First-principles data

According to PBEsol, the Σ77 (8-23)[11-2] symmetric tilt grain boundary in CsCl-type NiAl (remark: not checked against measurements) has a work of separation of 3.84 J/m².